Computed values

HSE06 ΔSCF on r²SCAN+rVV10 geometries run on dried amorphous SiO2, with strained, exposed Si and 1.4 free OH per nm², surface O atom (bonded to Si, and to C of the adsorbate; 1.8 Å below the adsorbate-free surface's top heavy atom) beside reacted C2H4 (inserted into a surface Si-O bond), coverage 0.69 per nm² (remark: its lab check passed, but had no case like this; one small patch, and a learned potential made the glass; the surface is metastable, as it has a lower form; other products may be lower) finished: O 1s XPS binding energy referred to the vacuum level of the surface before adsorption and calibrated to a single measured peak = 537.98 eV, XPS chemical shift of O 1s from the substrate component = -0.18 eV
PBEsol ΔSCF on r²SCAN+rVV10 geometries run on hydroxylated monoclinic HfO2(001) surface (7.6 bridging OH/nm²), surface O atom (bonded to H and 2 Hf, and to Hf of the adsorbate; level with the adsorbate-free surface's top heavy atom) beside the adsorbed product of the step O-H* + Hf(NEtMe)4 → O-Hf(NEtMe)3* + HNEtMe, coverage 0.95 per nm² (remark: its lab check passed, but had no case like this; the product may have lower forms) finished: O 1s XPS binding energy referred to the vacuum level of the surface before adsorption and calibrated to a single measured peak = 537.22 eV, XPS chemical shift of O 1s from the substrate component = 1.82 eV